{"compound": "La2OSeF2", "space_group": "R-3m", "system": "at 600 K", "method": "DFT (r2SCAN)", "frequency below which heat is carried (50%) [cm-1]": 63, "frequency below which heat is carried (90%) [cm-1]": 138}
{"compound": "ScSbSe3", "space_group": "P21/m", "system": "electrons", "method": "r2SCAN with spin–orbit coupling", "remark": "The undoped crystal's own electrons and holes change the coefficient by 10 μV/K or more up to 10¹⁹ per cm³ at 900 K, and the second set's often at heavier doping and lower temperature too. Those values hang on the gap, and on giving electrons and holes the same relaxation time. r2SCAN usually makes a gap too narrow. HSE06 gives these bands a gap of 1.08 eV", "Seebeck coefficient at 600 K (doping 1e+18 per cm³) [μV/K]": -592, "Seebeck coefficient at 600 K (doping 1e+19 per cm³) [μV/K]": -398, "Seebeck coefficient at 600 K (doping 1e+20 per cm³) [μV/K]": -204, "Seebeck coefficient at 600 K (doping 1e+21 per cm³) [μV/K]": -61}
{"compound": "Sr2(CN2)F2", "space_group": "P-3m1", "method": "DFT (r2SCAN)", "remark": "without LO-TO splitting", "top optical phonon [cm⁻¹]": 2120}
{"compound": "YBiSe3", "space_group": "R3m", "method": "r2SCAN and r2SCAN+rVV10", "remark": "signs depend on the cell's orientation", "Pockels coefficient (r33) [pm/V]": 15.8, "Pockels coefficient (r22) [pm/V]": -9.03, "Pockels coefficient (r51) [pm/V]": -7.93, "Pockels coefficient (r13) [pm/V]": -0.46}
{"compound": "H-type La2Si2O7", "space_group": "P-1", "method": "DFT (r2SCAN)", "energy above hull [meV/atom]": 17, "cohesive energy [eV/atom]": 6.84, "density [g/cm³]": 4.97, "experiment": "La2Si2O7 (monoclinic, P21/c): density 4.85 g/cm³"}
{"compound": "Sr2Mn3O8", "space_group": "C2/m", "method": "r2SCAN+U", "mean on site force constant (Sr) [N/m]": 145, "mean on site force constant (Mn) [N/m]": 433, "mean on site force constant (O) [N/m]": 214}
{"compound": "Na2PdH2", "space_group": "I4/mmm", "method": "r2SCAN with spin–orbit coupling", "remark": "The undoped crystal's own electrons and holes change the coefficient by 10 μV/K or more up to 10²⁰ per cm³ at 300 K, up to 10²¹ at 600 K and up to 10²¹ at 900 K, and the second set's often at heavier doping and lower temperature too. Those values, of which some even have their sign reversed, hang on the overlap, and on giving electrons and holes the same relaxation time. r2SCAN can close a real gap. HSE06 gives these bands no gap", "undoped carriers of each sign (300 K) [per cm³]": 2.9e+20, "undoped carriers of each sign (600 K) [per cm³]": 3.2e+20, "undoped carriers of each sign (900 K) [per cm³]": 3.6e+20}
{"compound": "RbSnSe2S", "space_group": "P-1", "method": "r2SCAN+rVV10", "mean phonon frequency (Rb) [cm-1]": 63, "mean phonon frequency (Sn) [cm-1]": 140, "mean phonon frequency (Se) [cm-1]": 128, "mean phonon frequency (S) [cm-1]": 220}